First-principles data

SevenNet-0+D3(BJ) (machine-learned potential) gives Nb2O5 (I4/mmm) an enthalpy of formation of -2.38 eV/atom. Experimentally, Nb2O5 (phase not stated) has a formation enthalpy of -1940 kJ/mol (298 K).